{"compound": "Ca4RuO6", "space_group": "R-3c", "system": "(01-12) surface, ending in half a plane of Ca over O, from the bulk band edges", "method": "HSE06", "remark": "The ionisation energy lies outside the usual range, so it may be wrong", "electron affinity [eV]": -0.67}
{"compound": "β-RuP4(111)", "system": "top layer P, then P and Ru, from the bulk band edges", "method": "HSE06", "electron affinity [eV]": 3.72}
{"compound": "2H-CuInO2(10-11)", "space_group": "P63/mmc", "system": "top layer a half layer of In, then O, from the bulk band edges", "method": "r2SCAN", "electron affinity [eV]": 4.21}
{"compound": "α-PbO2-type GeO2(021)", "system": "top layer O, then O and Ge, from the bulk band edges", "method": "HSE06", "electron affinity [eV]": 5.66}
{"compound": "cubic perovskite KMnF3(100)", "space_group": "Pm-3m", "system": "top layer MnF2, then KF, from the bulk band edges", "method": "r2SCAN+U", "electron affinity [eV]": 1.00}
{"compound": "CuAuAl2Te4(101)", "space_group": "I-4", "system": "top layer Te, then Al, from the bulk band edges", "method": "HSE06", "electron affinity [eV]": 3.80}
{"compound": "monoclinic Ba2MgSi2O7(110)", "system": "top layer O, then O and Si, from the bulk band edges", "method": "HSE06", "electron affinity [eV]": 0.95}
{"compound": "Cu2B2SeS3", "space_group": "C2", "system": "(11-1) surface, ending in Se over CuB, from the bulk band edges", "method": "r2SCAN", "electron affinity [eV]": 3.34}
{"compound": "RbHgSbSe3(010)", "space_group": "P21/c", "system": "top layer a half layer of Hg, then RbSe, from the bulk band edges", "method": "r2SCAN+rVV10", "electron affinity [eV]": 2.82}
{"compound": "Ti3Ni4Sb4(001)", "space_group": "I-42m", "system": "top layer a half layer of Ni, then TiSb2, from the bulk band edges", "method": "HSE06", "electron affinity [eV]": 3.98}
{"compound": "BaAlSiH(10-10)", "space_group": "P3m1", "system": "top layer AlH, then Si, from the bulk band edges", "method": "HSE06", "electron affinity [eV]": 4.64}
{"compound": "Y2ScN3(10-10)", "space_group": "P-3m1", "system": "top layer YN, then ScN, from the bulk band edges", "method": "HSE06", "electron affinity [eV]": 2.74}